Computed values

Cu₂MoCl₆ [R3̄] by DFT-LDA => net spin moment 0.22 Bohr magnetons per atom
NbMn₂S₆ [C2/m], free-standing 2D crystal, 1 layer by r2SCAN+D3(BJ) => net spin moment 0.58 Bohr magnetons per atom
Li₃SmBi₂ [P3̄m1], (101̄0) surface plane, 8.1 Å film by PBEsol+SOC => net spin moment 0.91 Bohr magnetons per atom
Fe₄Pt₅Ni [P4/mmm] by r²SCAN => net spin moment 1.55 Bohr magnetons per atom
W₂Co₃Pt₄ [C2/m], (1 0 0) surface plane, 12.1 Å film by HSE => net spin moment 0.46 Bohr magnetons per atom
Ba₂CaFeO₆ [Fm3̄m], (1 1 0) surface plane, 8.7 Å film by HSE12s => net spin moment 0.40 Bohr magnetons per atom
ZrVSb, (100)-oriented film, about 8 Å thick (on the ordered crystal's own axes), with As for the outermost Sb by GGA-PBEsol => net spin moment 0.02 Bohr magnetons per atom
Ni₃In [P6₃/mmc], (0001) surface plane, 8.3 Å film by HSE12s (remark: doubtful) => net spin moment 0.70 Bohr magnetons per atom